DFT results

formula, symmetry, case, functional, remark, result
BaCuAs (barium copper arsenide), P6̄m2, -, GGA-PBEsol, -, Debye temperature from elastic wave velocities 277.5 K
Al2PAs, I-42d, -, GFN1-xTB (tight binding), -, mean atomic volume 21.4 A^3/atom
half-Heusler ZrPdSn, -, -, PBEsol on HSE06 bands + SOC, -, "spherically averaged electron mobility μn (300 K) 242.4 cm²/Vs; μn (∥ strain plane, avg., 300 K) 242.4 cm²/Vs; μn (300 K, normal to strain plane) 242.4 cm²/Vs; μp at room temperature (isotropic average) 121.4 cm²/Vs; hole mobility at room temperature averaged over directions in the strained plane 121.4 cm²/Vs; μh (300 K, perpendicular to the strained plane) 121.4 cm²/Vs"
InGa2BSb3P, Cm, on the lattice of InGa2BAs3P, DFT-LDA, -, density of states N(E) averaged over approximately EF ± 0.2 eV 0.124 states/eV per atom
SrLaIr₄Ge₄ (strontium lanthanum iridium germanide), Cmmm, -, GGA-PBEsol, -, ρ 11.62 g cm⁻³; average distance from each atom to its closest neighbor 2.615 Å; length of lattice vector a 5.894 Å; length of lattice vector b 10.57 Å; unit-cell edge length c 5.898 Å; average La-site bond length (16 nearest neighbors) 3.302 Å
InAl₅As₃P₃, P3m1, (0001)-plane biaxial strain: -2%, r²SCAN+D3(BJ), -, ΔE vs. the undeformed cell 10.39 meV/atom; avg. in-plane stress (+ = tension) -3.791 GPa
Sn₂PbSi₅ (tin lead silicide), P4̄2m, -2.25% strain applied along the [001] axis, GGA-PBEsol, -, density of states N(E) averaged over approximately EF ± 0.2 eV 0.030 states/eV per atom; ΔE vs. the undeformed cell 2.830 meV/atom; σ_uniaxial (tensile > 0) -1.534 GPa
V₅Si (vanadium silicide), Cmmm, -, PET-MAD-S 1.6 (machine-learned potential), -, bulk modulus 175 GPa
Cu₂SiS₂Se, Imm2, -, r2SCAN meta-GGA, without LO-TO splitting, highest Γ-point phonon frequency 542 1/cm
In₂AlGaTe₄ (indium aluminum gallium telluride), I4̄2m, -, HSE06 hybrid DFT, -, "calculated direct gap Eg,dir 0.288 eV"
ZnScS2, R-3m, -, PET-OMAD-S (machine-learned potential), -, heat of formation -1.20 eV per atom
Mg₂CdZnSe₄ (magnesium cadmium zinc selenide), P4̄m2, (110)-plane biaxial strain: +2%, MACE-MPA-0 (machine-learned potential), -, ΔE vs. the undeformed cell 3.047 meV/atom; avg. in-plane stress (+ = tension) 0.881 GPa